Simulation summary

Crystal	Space group	measured	Functional	Formation energy [eV atom⁻¹]
MoRe3B4	P3m1, trigonal	-	r²SCAN	-0.30
As2S3	Pnma, orthorhombic	As2S3 (phase not stated): formation enthalpy -20 kcal/mol (298 K)	HSE06+D3	-0.12
TlHoTe2	R-3m, rhombohedral	-	r²SCAN+rVV10	-1.23
NaHTe	P21/m	-	r²SCAN+rVV10	-0.48